## amorphous phase of In-Ga-Zn-O with 1:1:2 cation stoichiometry, O atom (bonded to 1 In, 1 Ga and 1 Zn; 3.10 Å from the defect) at an O vacancy (charge +2; the missing O was bonded to 1 Ga and 2 Zn; nearest metals Zn at 1.9 Å, Zn at 2.1 Å, Ga at 2.6 Å, Ga at 3.1 Å and Zn at 3.2 Å)
r²SCAN results
remark: such values missed their lab check; a learned potential made the glass
C_Q(¹⁷O): 4.48 MHz
EFG tensor asymmetry: 0.74